SnWS4 (P-6m2, hexagonal) / PBEsol0 / calculated min. direct gap 2.317 eV
BiMgNaI6 (P312, trigonal) / WC / calculated min. direct gap 2.640 eV
ordered Pb3Mo0.5W1.5O9 (R3, rhombohedral) / mBJ / calculated min. direct gap 3.316 eV
CH7N7O4 (Pc, monoclinic), at 1.5 GPa / LDA / calculated min. direct gap 2.039 eV
C4H10N2O4 (Pccn) / r²SCAN+D3(BJ) / calculated min. direct gap 5.669 eV
Cd3S2Se (P-4m2) / PBEsol0 / calculated min. direct gap 2.321 eV
Mg3ZnS4 (P-43m) / HSE / calculated min. direct gap 4.124 eV
C6H5PO3 (P2_1/m, monoclinic), at 1 GPa / HSE06+D3 / calculated min. direct gap 3.594 eV / directionally averaged hole effective mass (harmonic mean) 2.709 mₑ
Ag3TeSe3Br (R3m, rhombohedral) / TASK / calculated min. direct gap 1.772 eV
ordered In0.5Al0.5As0.5Sb0.5 (Pmc2_1, orthorhombic) / r²SCANh / calculated min. direct gap 1.103 eV
Sn3CdO4 (I4mm, tetragonal) / HSE06+D3 / calculated min. direct gap 1.817 eV
C6H6Se4 (P21) / r²SCAN+D3(BJ) / calculated min. direct gap 0.950 eV